DFT results

| Formula | Case | Method | Remark | Result |
|---|---|---|---|---|
| AlMe2(OiPr) adsorbed on Si0.5Ge0.5(100), with OH on each dimer's Si and H on its Ge, on alternate sides of the row | coverage 0.82 × 10¹⁴ cm⁻², molecular state | rev-vdW-DF2//r²SCAN+rVV10 | not checked against measurements; one random arrangement of the alloy; counts from the monomer, though the vapour can be largely dimers; at best metastable, as a reacted form is lower in r2SCAN+rVV10 | adsorption energy E_ads (negative = exothermic) -1.31 eV |
| InCp adsorbed on amorphous InGaZnO4 with 6.9 OH per nm² | coverage 0.86 × 10¹⁴ cm⁻², molecular state | rev-vdW-DF2//r²SCAN+rVV10 | not checked against measurements; partly dissociated, with a bond stretched by over 18%; one small patch, and a learned potential made the glass; the surface is metastable, as it has a lower form | adsorption energy E_ads (negative = exothermic) -0.74 eV |
| RuCpEt(CO)2 adsorbed on Si(100)-(2×1), with one H on each dimer atom | coverage 0.85 × 10¹⁴ cm⁻², molecular state | ωB97M-V//r²SCAN+rVV10 | not checked against measurements | adsorption energy E_ads (negative = exothermic) -0.63 eV |
| atomic F adsorbed on Ru(0001), with a full layer of H in fcc hollows | coverage 0.99 per nm² | RPA@PBEsol//r²SCAN+rVV10 | not checked against measurements; at best metastable, as a reacted form is lower in r2SCAN+rVV10 | adsorption energy E_ads (negative = exothermic) -2.09 eV |
| ZnF2 adsorbed on Mo(110) | - | r²SCAN+rVV10//rev-vdW-DF2 | the same calculation in rev-vdW-DF2 missed its lab check; an adsorbate has partly split; some starts fell apart, so it may be short-lived | E_ads (negative if bound) -3.01 eV; E_f [reference phases: Zn(s), HF(g), H₂(g)] -2.42 eV |
| atomic F adsorbed on α-cristobalite SiO2(101) with 4.9 F per nm² | coverage 0.61 per nm² | r²SCAN+rVV10 | not checked against measurements; a bond of the surface opens | adsorption energy E_ads (negative = exothermic) -1.02 eV; E(adsorbate/surface) − E(surface) − ½E(F₂) -0.16 eV |
| ZnF₂ on W(110) | - | RPBE//rev-vdW-DF2 | the same calculation in rev-vdW-DF2 missed its lab check; an adsorbate has partly split; some starts fell apart, so it may be short-lived | E_ads (negative if bound) -1.87 eV; E_f [reference phases: Zn(s), HF(g), H₂(g)] -1.71 eV |
| NiCp(NO) adsorbed on Ni-terminated δ-Ni2Si(100) (axes b < a < c) | - | RPBE//rev-vdW-DF2 | the same calculation in rev-vdW-DF2 missed its lab check | E_ads (negative if bound) -1.34 eV; formation energy relative to Ni(s), CH₄(g), NH₃(g), H₂O(g) and H₂(g) 8.26 eV |
| RuCpEt(CO)2 adsorbed on hydroxylated monoclinic HfO2(-111), with 2.3 terminal OH and 2.3 bridging OH per nm² | coverage 0.76 × 10¹⁴ cm⁻², molecular state | ωB97M-V//r²SCAN+rVV10 | not checked against measurements | adsorption energy E_ads (negative = exothermic) -1.24 eV |
| trifluoroacetylacetone (enol) adsorbed on hydroxylated anatase TiO2(001), with 4.7 terminal OH per nm² | coverage 0.78 × 10¹⁴ cm⁻², molecular state | r²SCAN+rVV10 | not checked against measurements; the real surface's reconstruction is left out | adsorption energy E_ads (negative = exothermic) -0.91 eV |
| NH₂ adsorbed on θ-TaN(0001) terminated by a complete layer of NH at the sites of the next N | coverage 1.12 × 10¹⁴ cm⁻², molecular state | r²SCAN+rVV10 | not checked against measurements; the program warned about an electronic state; an idealized termination; at best metastable, as a reacted form is lower in r2SCAN+rVV10; a bond of the surface opens | adsorption energy E_ads (negative = exothermic) -1.03 eV |
| SiCl3N(C(CH3)(NCH(CH3)2))(CH(CH3)2) adsorbed on Co/Si-terminated CoSi2(110) | - | rev-vdW-DF2 | this method missed its lab check; a lower, chelated state may have been missed | E_ads (negative if bound) -0.45 eV; E_f vs. CH₄(g), NH₃(g), SiH₄(g), HCl(g) and H₂(g) 3.27 eV |
| SiH₄ on clean α-Al₂O₃(0001) | coverage 0.73 × 10¹⁴ cm⁻², molecular state | r²SCAN+rVV10 | not checked against measurements; at best metastable, as a reacted form is lower in r2SCAN+rVV10 | adsorption energy E_ads (negative = exothermic) -0.54 eV |
| atomic Cl adsorbed on GaN(10-10), with one NH2 on each top Ga and one H on each top N | coverage 1.01 per nm² | RPBE-D3//r²SCAN+rVV10 | not checked against measurements | adsorption energy E_ads (negative = exothermic) -1.59 eV; E(adsorbate/surface) − E(surface) − ½E(Cl₂) -0.29 eV |
| CoCp2 adsorbed on amorphous Si3N4 with 4.3 NH2 and 4.3 NH per nm² | coverage 0.86 × 10¹⁴ cm⁻², molecular state | ωB97M-V//r²SCAN+rVV10 | not checked against measurements; one small patch, and a learned potential made the glass; the surface is metastable, as it has a lower form | adsorption energy E_ads (negative = exothermic) -0.80 eV |
| SiH(CH₃)₃ on Cu(111) | - | optB88-vdW//rev-vdW-DF2 | the same calculation in rev-vdW-DF2 missed its lab check | E_ads (negative if bound) -0.63 eV; formation energy (gas-phase references: CH₄, SiH₄, H₂) 0.05 eV |
| HF adsorbed on graphite(0001) | coverage 0.77 × 10¹⁴ cm⁻², molecular state | RPA@PBEsol//r²SCAN+rVV10 | not checked against measurements | adsorption energy E_ads (negative = exothermic) -0.07 eV |
| SiF₄ on the Ge(100)-(2×1):H surface, one H on every dimer atom | coverage 0.78 × 10¹⁴ cm⁻², molecular state | rev-vdW-DF2//r²SCAN+rVV10 | not checked against measurements | adsorption energy E_ads (negative = exothermic) -0.19 eV |
| RuO4 adsorbed on fluorinated wurtzite ZnO(10-10), with 11.9 F per nm² | coverage 0.75 per nm², intact | rev-vdW-DF2//r²SCAN+rVV10 | not checked against measurements; the surface is metastable, as it has a lower form | adsorption energy E_ads (negative = exothermic) -0.22 eV |
| octafluorocyclobutane adsorbed on a free monolayer of MoS2 | coverage 0.72 per nm², intact | RPBE-D3//r²SCAN+rVV10 | not checked against measurements | adsorption energy E_ads (negative = exothermic) -0.23 eV |
| dicobalt hexacarbonyl tert-butylacetylene adsorbed on TiN(111), with a full layer of O in the places of the next N, and H on one O in three | coverage 0.62 × 10¹⁴ cm⁻², molecular state | rev-vdW-DF2 | not checked against measurements; an idealized termination | adsorption energy E_ads (negative = exothermic) -0.98 eV |
| H₂ on hydroxylated bixbyite In₂O₃(111) with 3.4 bridging OH per nm² | coverage 0.56 × 10¹⁴ cm⁻², molecular state | HSE06-D3//r²SCAN+rVV10 | not checked against measurements | adsorption energy E_ads (negative = exothermic) -0.13 eV |
| SiBr3N(CH3)2 adsorbed on Si-terminated tetragonal WSi2(112) | - | optB88-vdW//rev-vdW-DF2 | the same calculation in rev-vdW-DF2 missed its lab check | E_ads (negative if bound) -1.13 eV; E_f vs. CH₄(g), NH₃(g), SiH₄(g), HBr(g) and H₂(g) -2.20 eV |
| Ti(N(CH3)2)4 adsorbed on Al-terminated γ-TiAl(110) | - | optB88-vdW//rev-vdW-DF2 | the same calculation in rev-vdW-DF2 missed its lab check | E_ads (negative if bound) -1.74 eV; formation energy w.r.t. Ti(s) + CH₄(g) + NH₃(g) + H₂(g) 3.72 eV |